In$_2$Pt$_2$Sc(100) (Pmmn) by r2SCAN meta-GGA → surface energy 1.11 J/m²
ScTaN2 (P63/mmc), (10-10) surface by r2SCAN meta-GGA → surface energy 2.42 J/m²
Ge$_3$Y$_5$(0001) (P6$_3$/mcm) by r2SCAN meta-GGA → surface energy 1.19 J/m²
BeCdTe$_2$(100) (P4$_1$2$_1$2) by r2SCAN+rVV10 → surface energy 0.30 J/m²
Mg$_5$O$_{15}$Ta$_4$(1-13) (P1) by r2SCAN meta-GGA → surface energy 1.22 J/m²
CuKS$_4$Sc$_2$(0001) (R3m) by r2SCAN+rVV10 (remark: may be polar) → surface energy 1.23 J/m²
cubic strontium molybdenum trioxide(221) (Pm-3m) by r2SCAN meta-GGA → surface energy 1.48 J/m²
Cs$_8$F$_{21}$H$_3$K$_4$La$_4$(010) (P-1) by r2SCAN meta-GGA → surface energy 0.29 J/m²
Na5In2Ga3O10 (I-4), (100) surface by r2SCAN+rVV10 → surface energy 1.19 J/m²
Ge$_{28}$Sb$_3$(32-51) (R3m) by r2SCAN+rVV10 → surface energy 1.13 J/m²
Al$_2$CaLi$_2$MgN$_4$(22-1) (P-1) by r2SCAN meta-GGA → surface energy 1.46 J/m²
Tl2Ba3O6 (I4/mmm), (110) surface by r2SCAN meta-GGA → surface energy 0.59 J/m²
CuInS$_{16}$Zn$_{14}$(101) (I-42m) by r2SCAN meta-GGA (remark: may be polar) → surface energy 0.59 J/m²
MnCr2O6 (P42/mnm), (110) surface by r2SCAN meta-GGA → surface energy 1.08 J/m²
Re$_5$Sc$_3$W(01-15) (R-3m) by r2SCAN meta-GGA → surface energy 2.91 J/m²
HfSSe$_3$Ti(010) (Pm) by r2SCAN meta-GGA → surface energy 0.53 J/m²